Calculated properties

Crystal & System & Theory & Remark & Result \\
\hline
CH3 adsorbed on Mo(321) precovered with 3.6 N(CH3)2 per nm² & 1.11 nm² cell & optB88-vdW//rev-vdW-DF2 & the same calculation in rev-vdW-DF2 missed its lab check on clean surfaces & adsorption energy (negative values indicate binding) -2.21 eV; ΔΔE_ads vs. clean surface (positive = weaker binding) 0.55 eV \\
Si2H6 adsorbed on Si-terminated NbSi2(10-12) precovered with 16.3 F per nm² & 1.53 nm² cell & r²SCAN+rVV10//rev-vdW-DF2 & the same calculation in rev-vdW-DF2 missed its lab check on clean surfaces; the surface itself rearranges; it may split as it lands; the layer has a lower arrangement that the search missed; may include a further rebuilding of the surface & adsorption energy (negative values indicate binding) -0.34 eV \\
MoCl$_{5}$ adsorbed on Si-terminated Mo$_{3}$Si(110) precovered with 14.8 H per nm² & 1.35 nm² cell & optB88-vdW//rev-vdW-DF2 & the same calculation in rev-vdW-DF2 missed its lab check on clean surfaces; the layer rearranges into a higher form than its reference, and a lower one may exist & adsorption energy (negative values indicate binding) -3.03 eV \\
Mo(CO)6 adsorbed on Si(100)-(2×1), with one F on each dimer atom & coverage 0.85 per nm², intact & RPBE-D3//r²SCAN+rVV10 & not checked against measurements & E$_{ads}$ (negative for stable adsorption) -0.45 eV \\